Calculated properties

PBEsol+SOC predicts that the (110) facet of TiMnPtAl in F-43m (t_film = 4.2 Å) (remark: doubtful: it includes the strain energy of another functional's geometry) has a surface energy of 2.18 J/m2. DFT (r2SCAN) gives the point defect V_{Ni}^{×} (site 1 of 4) in NbPt3Ni8 in P3m1 (36-atom supercell, elemental reference states) a defect formation energy of 1.08 eV. DFT-PBEsol predicts that CsKSSe in P3m1 has a computed band gap of 1.07 eV. rVV10 predicts that PdTaF6 in C2/m has a shear modulus (Hill average) of 9.65 GPa, a Young's modulus (Hill average) of 25.52 GPa and a Poisson's ratio (Hill average) of 0.322. hybrid DFT (HSE06) predicts that In2AlAs3 in P63mc has a computed band gap of 0.98 eV. hybrid DFT (HSE06) gives Ca4Sn2N in I41/amd a density of states within about 0.4 eV of the Fermi level of 0.398 states/eV per atom. PBEsol+DMFT gives the (110) facet of MnFeAs in F-43m (t_film = 7.7 Å) a largest lasting moment of a d shell in the paramagnet of 3.295 μB and a largest instantaneous moment of a d shell of 3.509 μB. hybrid DFT (HSE06) predicts that the point defect Sb_{Sn} (site 1 of 2) in GdRu4Sn6 in I-42m (dopant: Sb, 8.33%) has a density of states within about 0.4 eV of the Fermi level of 0.372 states/eV per atom, a spin polarisation near the Fermi level of -1.80 %, a net spin moment of the cell of 14.2 μB and a largest spin moment on one atom of 7.133 μB. DFT (r2SCAN) gives TlTaSe3 in Pnma a volume of 26.7 Å³/atom. HISS gives the point defect V_{K}^{×} in Rb3KAg2P2 in Pm (32 atoms per supercell) a computed widest gap near the Fermi level of 1.626 eV, a net spin moment of the cell of 1 μB and a largest spin moment on one atom of 0.227 μB. MACE-MPA-0 (machine-learned potential) predicts that the point defect W_{Mo} in TiMoAl4 in I-4m2 (substitution level 1/4) has a substitution energy of 0.60 eV. DFT (r2SCAN) gives the (110) facet of Mg4ZrAg5 in P4/mmm (t_film = 4.5 Å) a density of states within about 0.2 eV of the Fermi level of 0.693 states/eV per atom. MS-PBEl predicts that the (100) surface of BaAsF in Cmcm (8.9 Å film) (remark: doubtful: it includes the strain energy of another functional's geometry) has a surface energy of 0.60 J/m2. hybrid DFT (HSE06) gives Pb substituting for Cr in CrN in I4/mmm (1 in 16) (remark: doubtful: it includes the strain energy of another functional's geometry) a substitution energy of 7.07 eV. In experiments on undoped Bi2Ti4O11 (monoclinic, C2/c), the optical gap is 3.24 eV (powder, UV-Vis diffuse reflectance). DFT (r2SCAN) gives the point defect In_{Ti} (site 2 of 2) in beta-Bi2Ti4O11 (substitution level 1/8) a computed widest gap near the Fermi level of 2.899 eV and a computed gap between filled and empty levels of 0.000 eV. r²SCAN+SOC predicts that the point defect Sb_{As}^{×} in ordered AlAs0.25Sb0.75 in P3m1 (72-atom supercell, elemental reference states) (remark: doubtful: it includes the strain energy of another functional's geometry) has a defect formation energy of 0.45 eV. rVV10 predicts that Ge8SnSe7 in Pm (middle impurity pair) (remark: doubtful) has an interaction energy of the pair (negative for attraction) of -0.890 eV. HSE12 predicts that a (110)-oriented slab of Fr2Se (roughly 15 Å in thickness, outermost Fr sites occupied by K) has a computed smallest direct gap of 2.347 eV. DFT (r2SCAN) gives a free-standing 2D crystal of ordered AuBr0.5I0.5 in P42cm (4-layer stack) (remark: doubtful) an ionization energy of 3.50 eV. SOGGA11 predicts that the point defect V_{As}^{×} (next to 6 Hf) in HfZrSbAs in P-3m1 (32-atom supercell, elemental reference states) (remark: doubtful: it includes the strain energy of another functional's geometry) has a defect formation energy of 4.49 eV. hybrid DFT (HSE06) gives Al2SnSe in I-42d a computed band gap of 1.63 eV. DFT (r2SCAN) gives the point defect Cd_{Zn} in Y2ZnAl in Amm2 (substitution level 1/6) a density of states within about 0.4 eV of the Fermi level of 0.876 states/eV per atom. DFT-PBEsol gives V2TiMoO8 in Cmm2 a volume of 10.2 Å³/atom. optB86b-vdW gives La2Pd4Ge3As in P4mm a density of states within about 0.4 eV of the Fermi level of 0.523 states/eV per atom.